Calculated properties

In₆GaB₃P₄As₆ (C2) by HSE06 hybrid DFT (remark: doubtful: it includes the strain energy of another functional's geometry) → energy of mixing from In3Ga2P2As3 and In3B2P2As3 in the Imm2 structure 12.55 meV/atom